First-principles data

[r2SCAN] ZnPtPuO6 [P-31c]: largest spin magnetic moment in an atom-centered sphere = 2.20 μB